DFT results

Calculations on the etch step (*Ge)2(*GeH)Ge(OH) + HF(g) + HF(g) → (*Ge)(*GeH)GeF(OH) + *GeH + HF(g) (HF breaking the Ge-Ge back bond, with a second HF as the proton's relay) on Ge(100)-2×1 with each dimer capped by one OH and one H and all OH aligned along one side of the row (at the Ge that starts bonded to O at 1.80, Ge at 2.44, Ge at 2.45 and Ge at 2.52 Å, whose 2.44 Å bond breaks, 1.28 nm² cell) with RPBE//r2SCAN+rVV10 (remark: not checked against measurements) yield a ΔE_ads of the co-adsorbed reactant pair (negative if favorable) of -0.95 eV, an E_rxn (non-interacting products minus non-interacting reactants) of 0.34 eV, a reaction energy from separated reactants to separated products at the most favorable site found of 0.26 eV, a reaction energy ΔEr (free reactants to adsorbed products, desorption excluded) of 0.11 eV and a desorption energy of the gas-phase product of 0.23 eV.

Calculations on the etch step (*N)2Si(OH)2 + H2O(g) + NH3(g) → (*N)Si(OH)3 + *NH + NH3(g) (H2O breaking the Si-N back bond, with NH3 as the proton's relay; once the site has reacted with 1 H2O; the site also has a dative bond to *NH2) on β-Si3N4(0001) terminated with 6.0 NH2/nm² and 6.0 NH/nm² (1.50 nm² cell) with r2SCAN+rVV10 (remark: not checked against measurements) yield a pre-reaction coadsorption energy of both molecules, negative when bound of -1.02 eV.

Calculations on the etch step (*O)2Si(OH)2 + HF(g) + H2O(g) → (*O)SiF(OH)2 + *OH + H2O(g) (HF breaking the Si-O back bond, with H2O as the proton's relay) on amorphous SiO2 with 4.1 OH per nm² (at a site where one Si atom starts bonded to O at 1.60, O at 1.63, O at 1.64, O at 1.64 Å, 1.45 nm² cell) with HSE06-D3(BJ)//r2SCAN+rVV10 (remark: not checked against measurements; one patch of a glass that a learned potential made; one site of one small amorphous model; the surface is metastable, as it has a lower form) yield a pre-reaction coadsorption energy of both molecules, negative when bound of -1.35 eV, an energy of the separated products relative to the separated reactants of -0.46 eV, a reaction energy from the separated reactants to the separated products, at the best site found of -0.73 eV and an energy of the adsorbed products relative to the separated reactants, before desorption of -1.08 eV.

With rev-vdW-DF2//r2SCAN+rVV10, we obtain for the etch step *Mg + *OH + HF(g) + NH3(g) → *Mg-F + H2O(g) + NH3(g) (HF turning OH into H2O, with NH3 as the proton's relay) on hydroxylated MgO(111) with 13.1 bridging OH per nm² (0.91 nm² cell) (remark: not checked against measurements) a ΔE_ads of the co-adsorbed reactant pair (negative if favorable) of -1.14 eV and a reaction energy from separated reactants to separated products at the most favorable site found of -0.92 eV.

With r2SCAN+rVV10, we obtain for the etch step *InF3 + *O + HF(g) + HF(g) → *InF3-F + *O-H + HF(g) (HF splitting its H-F bond over InF3 and O, with a second HF as the proton's relay) on fluorinated bixbyite-phase In2O3(111), surface F density 10.1 nm⁻² (at a site with one In that starts bonded to O at 2.09, O at 2.17, O at 2.29, F at 2.11, F at 2.16 and F at 2.24 Å, 1.78 nm² cell) (remark: not checked against measurements; the surface has many forms, and lower ones may exist) a ΔE_ads of the co-adsorbed reactant pair (negative if favorable) of -1.61 eV.

With r2SCAN+rVV10, we obtain for the etch step *Hf + *OH + HF(g) + NH3(g) → *Hf-F + H2O(g) + NH3(g) (HF turning OH into H2O, with NH3 as the proton's relay) on amorphous HfO2 with 6.7 OH per nm² (1.19 nm² cell) (remark: not checked against measurements; one patch of a glass that a learned potential made) a pre-reaction coadsorption energy of both molecules, negative when bound of -1.54 eV, an energy of the separated products relative to the separated reactants of 0.38 eV and a reaction energy from the separated reactants to the separated products, at the best site found of -0.75 eV.

Calculations on the etch step (*Si)2(*SiI)SiI + H2O(g) + H2O(g) → (*Si)2(*SiI)Si(OH) + HI(g) + H2O(g) (H2O replacing I, with a second H2O as the proton's relay) on I-terminated Si(100)-(2×1) (one I per dimer atom) (1.18 nm² cell) with HSE06-D3(BJ)//r2SCAN+rVV10 (remark: not checked against measurements; includes the strain of a crowded layer) yield a ΔE_ads of the co-adsorbed reactant pair (negative if favorable) of -0.58 eV and an E_rxn (non-interacting products minus non-interacting reactants) of 0.24 eV.

Calculations on the etch step *Al + *OH + HF(g) + H2O(g) → *Al-F + H2O(g) + H2O(g) (HF turning OH into H2O, with H2O as the proton's relay) on hydroxylated α-Al2O3(1-102) (4.1 nm⁻² terminal OH, 4.1 nm⁻² bridging OH) (1.22 nm² cell) with rev-vdW-DF2//r2SCAN+rVV10 (remark: not checked against measurements) yield a ΔE_ads of the co-adsorbed reactant pair (negative if favorable) of -2.54 eV, an E_rxn (non-interacting products minus non-interacting reactants) of -0.52 eV, a reaction energy ΔEr (free reactants to adsorbed products, desorption excluded) of -3.96 eV and an energy change on desorption of both gaseous product molecules of 3.44 eV.

With HSE06-D3(BJ)//r2SCAN+rVV10, we obtain for the etch step *TiF + *O + HF(g) + HF(g) → *TiF-F + *O-H + HF(g) (HF splitting its H-F bond over TiF and O, with a second HF as the proton's relay) on fluorinated anatase TiO2(001) with 4.7 terminal F per nm² (1.28 nm² cell) (remark: not checked against measurements) a pre-reaction coadsorption energy of both molecules, negative when bound of -1.11 eV, an energy of the separated products relative to the separated reactants of -0.79 eV, an energy of the adsorbed products relative to the separated reactants, before desorption of -1.06 eV and an E_des of the gaseous product of 0.27 eV.

With rev-vdW-DF2//r2SCAN+rVV10, we obtain for the etch step *Ga + *OH + HCl(g) + H2O(g) → *Ga-Cl + H2O(g) + H2O(g) (HCl turning OH into H2O, with H2O as the proton's relay) on hydroxylated β-Ga2O3(010), with 5.8 terminal OH and 5.8 bridging OH per nm² (1.37 nm² cell) (remark: not checked against measurements) a ΔE_ads of the co-adsorbed reactant pair (negative if favorable) of -1.12 eV, an E_rxn (non-interacting products minus non-interacting reactants) of -0.02 eV, a reaction energy from separated reactants to separated products at the most favorable site found of -0.56 eV and a reaction energy ΔEr (free reactants to adsorbed products, desorption excluded) of -1.84 eV.

Calculations on the etch step *Zn + *SH + HCl(g) + H2O(g) → *Zn-Cl + H2O(g) + H2S(g) (HCl turning SH into H2S, with H2O as the proton's relay) on ZB ZnS(110) with H2S at one per top Zn site, one in three dissociated to SH and H (1.22 nm² cell) with HSE06-D3(BJ)//r2SCAN+rVV10 (remark: not checked against measurements; the reference surface relaxed to a lower form) yield a pre-reaction coadsorption energy of both molecules, negative when bound of -0.72 eV, an energy of the separated products relative to the separated reactants of -0.31 eV, a reaction energy from the separated reactants to the separated products, at the best site found of -0.33 eV and an energy of the adsorbed products relative to the separated reactants, before desorption of -0.29 eV.

Calculations on the etch step (*Ge)SiF3 + HF(g) + H2O(g) → *GeH + H2O(g) + SiF4(g) (HF breaking the last Si-Ge back bond, with H2O as the proton's relay; once the site has reacted with 2 HF) on Si0.5Ge0.5(100)-(2×1) slab with every dimer atom bonded to a single H (at a site where one Si atom starts bonded to F at 1.58, F at 1.59, F at 1.59, Ge at 2.37 Å, 1.22 nm² cell) with r2SCAN+rVV10 (remark: not checked against measurements; one random arrangement of the alloy) yield a pre-reaction coadsorption energy of both molecules, negative when bound of -0.87 eV, an energy of the separated products relative to the separated reactants of -1.34 eV, an energy of the adsorbed products relative to the separated reactants, before desorption of -1.91 eV and an energy required to desorb both product molecules into the gas phase of 0.57 eV.

With HSE06-D3(BJ)//r2SCAN+rVV10, we obtain for the etch step *Y + *OH + HF(g) + H2O(g) → *Y-F + H2O(g) + H2O(g) (HF turning OH into H2O, with H2O as the proton's relay) on hydroxylated bixbyite Y2O3(111), with 3.1 bridging OH per nm² (1.94 nm² cell) (remark: not checked against measurements) a pre-reaction coadsorption energy of both molecules, negative when bound of -1.53 eV, an energy of the separated products relative to the separated reactants of -0.60 eV, an energy of the adsorbed products relative to the separated reactants, before desorption of -2.46 eV and an energy required to desorb both product molecules into the gas phase of 1.86 eV.